We ran an independent-particle absorption spectrum (r²SCAN, shifted to HSE06's gap) on K4TiSiS6 (space group Cm) (gap: HSE06, wavelength: 589, thickness: 500) and found that its calculated offset of the absorption edge above E_g is 0.16 eV, its polarization anisotropy of the absorption onset is 0.06 eV, its α at λ = 589 nm is 0.00 per μm, its theoretical maximum solar cell efficiency for a film 500 nm thick is 2.5 %, its refractive index at 589 nm is 2.04 and its birefringence Δn at 589 nm is 0.178.

We ran r²SCAN+rVV10 on LiBTe2 (space group I-42d) and found that its lowest zone-centre optical mode frequency is 63 cm^-1 and its frequency of the highest optical mode at the Γ point (LO–TO splitting included) is 556 cm^-1.

When CsSbO(OH)4 (space group I222) is calculated with hybrid DFT (HSE06), the calculated E_g (direct) is 5.12 eV and the mass per unit volume is 4.42 g/cm^3.

We ran DFT (r2SCAN) on ordered Ge0.5Si0.5 (space group P63mc) and found that its electron effective mass in the lightest direction is 0.23 m_0, its effective electron mass m_n* in the direction of largest mass is 0.63 m_0, its electron effective mass for density of states calculations is 1.96 m_0, its interband spacing to the next-higher band at the electron band edge is 0.32 eV, its minimum energy separation to the next conduction band for states near the CBM is 0.04 eV and its effective hole mass m_h* along the direction of smallest mass is 0.36 m_0.

We ran DFT (r2SCAN) on ZrNb2 (space group Fd-3m) (remark: the magnetic order is undecided) and found that its maximum local magnetic moment is 0.15 μB, its μ_0M is 0.08 T, its magnitude of the spin polarisation P at the Fermi energy is 17 % and its lowest energy among non-FM spin configurations, referenced to FM is 2 meV per magnetic atom.

When Tl2In2Te3 (space group R-3m) is calculated with DFT (r2SCAN), the formation energy is -0.40 eV/atom.

In the lab, KBi2 (Fd-3m) shows a band gap of 0 eV (a metal, no gap). When KBi2 (space group Fd-3m) is calculated with DFT (r2SCAN), the calculated band gap is 0.00 eV.

We ran DFT (r2SCAN) on Ca2C (space group C2/m) and found that its magnetic moment per atom is 0.00 μ_B/atom.

When AgGaGeSe4 (space group I-4) is calculated with DFT (r2SCAN), the formation energy is -0.42 eV/atom.

As measured, Cu3SbSe4 (I-42m) has a band gap of 0.31 eV (298 K). We ran hybrid DFT (HSE06) on Cu3SbSe4 (space group I-42m) and found that its calculated band gap is 0.28 eV.

When Li5Zn2Al5H4 (space group R-3m) is calculated with r²SCAN+rVV10, the spin polarization of the current (negative for minority spin) is 0.0 %, the v_F (rms) is 9.62 10⁵ m/s, the smallest unscreened plasma frequency for any polarisation direction is 0.76 eV, the resistivity × mean free path (ρλ) is 16.1 10⁻¹⁶ Ω m², the resistivity–mean free path product along the most favorable axis is 10.9 10⁻¹⁶ Ω m² and the highest ρλ among the transport axes is 450.1 10⁻¹⁶ Ω m².

We ran DFT (r2SCAN) on NaAlSn2P4 (space group I-4) and found that its mass per unit volume is 3.45 g/cm^3, its energy above the convex hull of competing phases is 128 meV per atom and its cohesive energy of the solid is 3.34 eV/atom.